Computed values

Formula & Symmetry & Case & Method & Average distance from each atom to its closest neighbor [Å] & Slab thickness d between the centres of the outermost atoms [Å] & min. internuclear distance [Å] \\
\hline
BeTa2 & I4/mcm & (101) surface, 5.6 Å film & PBEsol & 2.435 & 4.150 & 2.348 \\